Computed values

At the optB88-vdW level, L12-ordered Fe3Pt (ε = +4.5% along [110], all other strain components zero) shows a mean carrier speed at the Fermi energy of 2.908 10⁵ m/s, a spin polarization near EF of -67.10 % and a max. atomic spin moment ms of 2.752 Bohr magnetons. Experimentally, unstrained Fe3Pt (Cu3Au type, Pm-3m) has an ordered moment of 2.7 μB (for Fe, 4.2 K, atomically ordered).